Calculated properties

* bare (111) face of copper, reaction [C2H3O2]* + Ru(dmbd)(CO)3 → [C2H3O2]Ru(dmbd)(CO)2* + CO (Ru(dmbd)(CO)3 = tricarbonyl(2,3-dimethylbutadiene)ruthenium) at a full inhibitor layer of acetic acid (bound by AcOH → C2H3O2* + ½ H2; 6.7 per nm²), supercell area 1.48 nm², p_gas = 10 Pa: transition-state theory on rev-vdW-DF2//r2SCAN+rVV10 (remark: not checked against measurements; an unconfirmed saddle; with estimated vibrations) log10 of the net rate per site in s⁻¹, ignoring competing reactions (150 °C) -23.6, log10 of the net rate per site in s⁻¹, ignoring competing reactions (250 °C) -19.7, log10 of the net rate per site in s⁻¹, ignoring competing reactions (350 °C) -17.1
* amorphous InGaZnO4 of low density (4.75 g/cm³), O atom (bonded to 1 In and 3 Zn at 2.04 to 2.12 Å), defect-free, quenched sample 4: LAK on r2SCAN geometries (remark: such values missed their lab check; a learned potential made the glass) quadrupole coupling C_Q of ¹⁷O 2.35 MHz
* TMS-functionalized α-cristobalite SiO₂(101) with 2.4 O-TMS and 2.4 OH per nm², F atom (in C5H2F6O2; bonded to C; one of 6 alike) of reacted hexafluoroacetylacetone (enol) (turned into C6H5F6O2 (with CH3 from the slab, on Si)), coverage 0.61 × 10¹⁴ cm⁻²: r2SCAN ΔSCF on r2SCAN+rVV10 geometries (remark: not checked against measurements; one of several forms of this termination; other products may be lower) core-level F 1s binding-energy shift (relative to F bonded to C in gaseous Hhfac, 1.34 Å from its heavy neighbour) -1.41 eV, initial-state part of the F 1s shift (relative to F bonded to C in gaseous Hhfac, 1.34 Å from its heavy neighbour) -1.04 eV, final-state (screening) part of the F 1s shift (relative to F bonded to C in gaseous Hhfac, 1.34 Å from its heavy neighbour) -0.37 eV
* wurtzite GaN with Sr on 12.5% of the cation sites and Ti on 12.5% of the cation sites, stress-free, one quasi-random Ga36Sr6Ti6N48 cell, lowest unconstrained path found for polarization reversal in 48 formula units: HSE06 on r2SCAN+rVV10 geometries computed band gap (at the transition state) 2.3 eV
* Ru(0001), with a quarter layer of O in hcp hollows (2×2), Si atom (bonded to 2 H and 2 I, and to O of the surface) of intact adsorbed SiH2I2, coverage 0.99 per nm²: r2SCAN on r2SCAN+rVV10 geometries (remark: at best metastable, as a reacted form is lower) Bader charge of Si (ground state) 2.40 e, Bader charge of Si (with the core hole, counting its charge) 1.42 e, adsorbate's gain of Bader electrons with the core hole (which overstates the charge transfer) 0.82
* gaseous CI2⁺, doublet, cation of: diiodomethylene: ωB97X-D3(BJ) harmonic wavenumber (mode 1 of 3 in ascending order) 146 cm-1, harmonic wavenumber (mode 2 of 3 in ascending order) 437 cm-1, harmonic wavenumber (mode 3 of 3 in ascending order) 986 cm-1
* BH₃* dissociation to BH₂* + H* on O/Mo(110) with 8.0 O atoms/nm², surface cell area 1.12 nm²: rev-vdW-DF2 (remark: this method missed its lab check on clean surfaces' barriers) reverse activation barrier from the separately adsorbed products 0.43 eV, energy of the transition state less that on the clean surface, both relative to the gas 0.76 eV
* cubic MgO (Fm3̄m), Sn dopant on a Mg site (Sn_Mg), most stable geometry for each charge state: HSE06 (remark: not checked against measurements) isotropic principal value of the elastic dipole (positive if it expands the crystal) (charge +2, Fermi level at the valence band top) 8.7 eV